Calculated properties

- Ca3C3Cl2 (space group Cmcm): r2SCAN elastic modulus c11 117 GPa, elastic modulus c12 33.7 GPa, elastic modulus c13 26.0 GPa, elastic modulus c22 104 GPa, elastic modulus c23 33.4 GPa, elastic modulus c33 160 GPa
- Cu2CdO4 (space group I41/a): r2SCAN elastic modulus c16 19.1 GPa
- CaCu2ZnGa (space group Imm2): r2SCAN elastic modulus c11 103 GPa, elastic modulus c12 42.2 GPa, elastic modulus c13 81.4 GPa, elastic modulus c22 113 GPa, elastic modulus c23 66.9 GPa, elastic modulus c33 89.3 GPa
- Pd3Pt (space group Cmmm): r2SCAN elastic modulus c11 303 GPa, elastic modulus c12 179 GPa, elastic modulus c13 130 GPa, elastic modulus c22 250 GPa, elastic modulus c23 176 GPa, elastic modulus c33 311 GPa
- Li3RuO4 (space group P2/c): r2SCAN elastic modulus c11 171 GPa, elastic modulus c12 51.8 GPa, elastic modulus c13 47.3 GPa, elastic modulus c22 203 GPa, elastic modulus c23 50.7 GPa, elastic modulus c33 228 GPa
- GaNb3(PO4)6 (space group R3): r2SCAN elastic modulus c15 3.2 GPa
- beta-sodium titanium pyrophosphate: r²SCAN+U elastic modulus c44 44.1 GPa, elastic modulus c55 31.8 GPa, elastic modulus c66 45.8 GPa, elastic modulus c15 0.6 GPa, elastic modulus c25 -10.6 GPa, elastic modulus c35 -0.6 GPa
- YPdIn2 (space group I4mm): r2SCAN elastic modulus c11 138 GPa, elastic modulus c12 60.2 GPa, elastic modulus c13 68.5 GPa, elastic modulus c33 143 GPa, elastic modulus c44 53.9 GPa, elastic modulus c66 45.8 GPa
- PbPtO2 (space group Imma): r2SCAN elastic modulus c44 32.9 GPa, elastic modulus c55 61.0 GPa, elastic modulus c66 3.3 GPa
- CaZr4N5 (space group Immm): r2SCAN elastic modulus c44 146 GPa, elastic modulus c55 187 GPa, elastic modulus c66 143 GPa
- Ba5Ga4Te4S7 (space group Imm2): r²SCAN+rVV10 elastic modulus c11 84.6 GPa, elastic modulus c12 30.5 GPa, elastic modulus c13 22.1 GPa, elastic modulus c22 52.1 GPa, elastic modulus c23 27.2 GPa, elastic modulus c33 62.4 GPa
- CoRuSi (space group Pnma): r2SCAN elastic modulus c44 90.1 GPa, elastic modulus c55 19.1 GPa, elastic modulus c66 94.8 GPa